First-principles data

- theta-aluminium oxide, nitrogen–vacancy defect pair (N(O)–V(Al)), charge -2, spin 1, on the Al site with 4 O at a mean 1.77 Å and the O site with 3 Al at a mean 1.83 Å, about Cs symmetry, nucleus: O with 4 Al at 1.81 to 2.09 Å, 2.44 Å from the atom with the most spin: DD-PBE0 on HSE06 geometries isotropic ¹⁷O hyperfine coupling a -23.9 MHz, axial ¹⁷O hyperfine coupling b (A∥ = a + 2b) -5.91 MHz, quadrupole coupling eQVzz/h of ¹⁷O -1.35 MHz, net spin on the atom (in its Voronoi cell) 0.068 electrons
- HfO2, recoiling O atom, monoclinic baddeleyite structure, axes a < b < c, β = 99°, bonded to 3 Hf, 192-atom cell at 0 K, kicked along [0.28 -0.91 -1], 45° from pointing at a bonded neighbour, on a line that passes 0.3 Å from the O atom 2.5 Å ahead, one trajectory after a recoil of 39.1 eV: PBEsol on r2SCAN geometries (remark: not checked against measurements; the pseudopotentials are a few % off in the closest collision) potential energy over the perfect crystal's (at the trajectory's highest frame) 27.90 eV
- Al1 In1 P2 (#115), hydrogen interstitial, each chemical potential set to the energy per atom of the pure element: hybrid DFT (HSE06) (remark: a lower state may be missing; not checked against measurements) formation energy with Fermi level in mid gap 1.26 eV, most stable charge with Fermi level in mid gap 1 e, formation energy with Fermi level at valence band top (charge +1) 0.13 eV, formation energy with Fermi level at valence band top (charge -1) 2.65 eV
- protolysis of Nb(N(CH3)2)5 by CH3OH in the gas phase, giving Nb(N(CH3)2)4(CH3O) and HN(CH3)2: ωB97X-D3(BJ) Nb-N distance (reacting bond in the first reactant) 2.03 Å, Nb-N Mayer bond order (reacting bond in the first reactant) 0.93, Hirshfeld charge on the Nb in the first reactant 0.85 e, H-O distance (reacting bond in the second reactant) 0.96 Å, H-O Mayer bond order (reacting bond in the second reactant) 0.98
- the reaction MoO2I2* → MoOI2* + O* on Mo(321) precovered with 16.2 B per nm², 1.11 nm² cell: r2SCAN+rVV10//rev-vdW-DF2 (remark: the same calculation in rev-vdW-DF2 missed its lab check on clean surfaces' barriers; it may split as it lands; the saddle has no imaginary mode on a rigid slab; the surface itself rearranges; the search may have missed a lower arrangement of the layer) activation barrier from the adsorbed reactant 1.05 eV
- RuCp2 adsorbed on GaAs(100)-(2×2), ending in As dimers with one H each, coverage 0.78 per nm², intact: r2SCAN+rVV10 deformation energy of the surface 0.00 eV, deformation energy of the adsorbate 0.01 eV, interaction energy of the deformed adsorbate and surface -0.65 eV, nonlocal dispersion term of the adsorption energy -0.48 eV
- intermediate in the aqueous cleavage of the Si-H bond of Si(SiH3)F2-H (a cluster model of silicon) by F⁻ with NH4⁺, 3 further explicit waters, etchant at 1 mol/L, its parts already together, associative path; at this point: adduct: B3LYP-D4/C-PCM Si-H distance (bond to the leaving group) 1.487 Å, Si-O distance (new bond) 2.159 Å, angle between the new bond and the bond to the leaving group 83 degrees
- reaction Ir(C2H4)2(acac)* → Ir(C2H4)(acac)* + C2H4* on Ir(111) precovered with 5.6 CO per nm², 1.61 nm² cell, acac: acetylacetonate: harmonic transition-state theory on rev-vdW-DF2 (remark: this method missed its lab check on clean surfaces' barriers; may be too fast, as any rise to the separated fragments isn't counted) log10 of the forward rate constant in s⁻¹ (200 °C) 6.3, log10 of the forward rate constant in s⁻¹ (300 °C) 7.5, log10 of the forward rate constant in s⁻¹ (400 °C) 8.4, log10 of the reaction probability per collision from the gas (300 °C, if the layer doesn't block it) 0.0
- InGaZnO4 in a low-density amorphous state at 4.75 g/cm³, Zn atom (neighbours O at 1.94, 1.97 and 2.10 Å; nearest metal Ga at 2.76 Å; 4.22 Å from the defect) at an O vacancy holding one H (charge 0; as H on metal; the missing O was bonded to 3 In; nearest metals In at 2.2 Å, In at 2.3 Å, In at 2.4 Å, Zn at 3.2 Å and In at 3.7 Å): HSE06 on r2SCAN geometries (remark: a learned potential made the glass; it may ionize in a larger cell; this form is never the stable one in HSE06) net s spin on the atom (in its PAW sphere) 0.108 electrons, net p spin on the atom (in its PAW sphere) 0.068 electrons, net d spin on the atom (in its PAW sphere) -0.003 electrons
- CoSi2 (cobalt disilicide) (#225), osmium atom occupying a silicon lattice site: DFT (r2SCAN) (remark: not checked against measurements) solution energy (against bulk Os and bulk Si) 0.93 eV
- zinc-blende silicon carbide, phosphorus–vacancy defect pair (P(Si)–V(Si)), 3C polytype, charge -1, spin 1, about Cs symmetry, nucleus: C with 3 Si at 1.82 to 1.83 Å, 3.32 Å from the atom with the most spin: hybrid DFT (HSE06) principal ¹³C hyperfine value (smallest in size) 42.4 MHz, principal ¹³C hyperfine value (middle in size) 43.2 MHz, principal ¹³C hyperfine value (largest in size) 110 MHz, core-polarization part of the isotropic ¹³C hyperfine coupling -25.5 MHz
- diamond cubic silicon (#227), gold–antimony defect pair (Au(Si)–Sb(Si)), charge 0, spin 1, about C3v symmetry, nucleus: Sb with 3 Si at 2.52 to 2.53 Å and 1 Au at 2.62 Å, part of the defect, 2.62 Å from the atom with the most spin: DD-PBE0 on HSE06 geometries (remark: the ground state is unsure) quadrupole coupling eQVzz/h of ¹²¹Sb 271 MHz, net spin on the atom (in its Voronoi cell) 0.015 electrons
- AlI3 adsorbed on Al/Cu-terminated θ-CuAl2(101): r2SCAN+rVV10//rev-vdW-DF2 (remark: the same calculation in rev-vdW-DF2 missed its lab check) adsorption energy (negative if bound) -2.15 eV, formation energy (against Al(s), HI(g) and H2(g)) -4.99 eV
- amorphous GeSe2, one Cl2 molecule, at one cell's lowest site, centred 3.14 Å from the nearest atom of the undisturbed glass, closest contact Cl to Se 2.93 Å: r2SCAN on r2SCAN+rVV10 geometries (remark: not checked against measurements; a learned potential made the glass; for the intact gas, which may also react with the glass) solution energy (from the free gas, negative if bound) -0.25 eV
- bare Ag(111) surface, ordered monolayer of the alcohol C12H26O (R-OH → RO* + ½ H2, R = dodecyl), 2-molecule cell, 5.56 molecules/nm²: rev-vdW-DF2 (remark: not checked against measurements) reaction energy per molecule (from the uncoated surface and the gas, negative if favourable) -0.66 eV, reaction energy per area (from the uncoated surface and the gas, negative if favourable) -3.7 eV/nm², work function of the uncoated surface 4.77 eV
- Cu substituting for Si at the coincidence interface of tetragonal MoSi2(110) with Ta-terminated WC-type TaN(0001), one solute atom per 0.71 nm², matched at 4:9 surface cells, rotated by 0.1°, TaN strained by 2.8% and 2.5%: DFT (r2SCAN) (remark: not checked against measurements; an idealized interface, with no sites tried inside the TaN) segregation energy from a substitutional site in bulk MoSi2 (negative if bound) (most stable site) -1.07 eV
- 2H-aluminum nitride, osmium atom occupying an aluminum lattice site, charge -1, spin 1, about C3v symmetry, nucleus: N with 3 Al at 1.87 Å and 1 Os at 2.17 Å, 2.17 Å from the atom with the most spin: r2SCAN on HSE06 geometries (remark: in a test radical the isotropic part was over 25% off the all-electron value) isotropic ¹⁴N hyperfine coupling a -0.23 MHz, axial ¹⁴N hyperfine coupling b (A∥ = a + 2b) -0.51 MHz
- non-crystalline Ga-Zn oxide of metal composition Ga:Zn = 1:1, Ga atom (bonded to 4 O; 3.13 Å from the defect) at an O vacancy holding two H (charge 0; as two H on metals; the missing O was bonded to 2 Ga and 1 Zn; nearest metals Ga at 1.7 Å, Ga at 2.0 Å, Zn at 2.4 Å, Zn at 3.0 Å and Zn at 3.3 Å): HSE06 on r2SCAN geometries (remark: such values missed their lab check; a learned potential made the glass) quadrupole coupling C_Q of ⁷¹Ga -11.8 MHz
- Nb (Im-3m), Ag on Nb's site at the 1/2⟨111⟩ edge dislocation, Burgers vector 1/2⟨111⟩, line along ⟨112⟩, glide plane (110), one defect per 8.0 Å of line: DFT-PBEsol distance of its best site from the core's centre 0.8 Å
- monoclinic zirconium oxide (#14), niobium–yttrium defect pair (Nb(Zr)–Y(Zr)), charge -1, spin 1/2, about C1 symmetry, nucleus: Nb with 7 O at 2.01 to 2.28 Å, part of the defect and with the most spin: DD-PBE0 on HSE06 geometries (remark: not checked against measurements; the sign means little, as η is near 1) quadrupole coupling eQVzz/h of ⁹³Nb -112 MHz
- MgZn3Se4 (P-43m), N on Se's site, an ordered alloy: hybrid DFT (HSE06) (remark: a lower state may be missing; a further charge may be stable; not checked against measurements) highest stable charge 1 e, lowest stable charge -1 e
- free-standing (001) slab of tetragonal (P42/nmc) Hf0.5Zr0.5O2 with 4 cation layers, orientation referred to a 3.6 × 3.6 × 5.2 Å cell, alternate Hf and Zr planes, in-plane dimensions relaxed with areas kept as cut, clean slab: one-shot HSE06 on r2SCAN+rVV10 orbitals and geometries (remark: not checked against measurements; the film left that phase as it relaxed, and what it became depends on the search; the k-mesh can miss a band edge) electron affinity (mean of both faces) 3.02 eV
- Re on Sn's site in free-standing monolayer 1T-SnS2: dielectric-dependent range-separated hybrid r2SCAN (remark: a charge is only barely stable) most stable charge with Fermi level in mid gap 0.00 e, highest stable charge 1 e, lowest stable charge -2 e
- TiN(100) partially O-substituted on the N sublattice at 11.2 per nm², initially bare, recoil ejection of TiO from the surface, kick along the outward normal to the group TiO as a whole with ligands that it shared with its neighbours, which has 4 Ti-O and 3 O-Ti bonds to the surface and whose Ti lies 0.88 Å below the highest atom, 0.71 nm² cell at 0 K, one trajectory after a recoil of 7.328 eV, the departing fragment being the kicked atoms with any ligands that hung on them, less any that have broken away: r2SCAN molecular dynamics magnetic moment within the departing fragment's atomic spheres (at 12.82 fs) 0.88 μB, magnetic moment within the departing fragment's atomic spheres (at 25.28 fs) 1.12 μB, magnetic moment within the departing fragment's atomic spheres (at 41.71 fs) 1.23 μB, magnetic moment within the departing fragment's atomic spheres (at 63.97 fs) 1.93 μB, magnetic moment within the departing fragment's atomic spheres (at 111.15 fs) 2.47 μB, magnetic moment within the departing fragment's atomic spheres (at 167.29 fs) 2.52 μB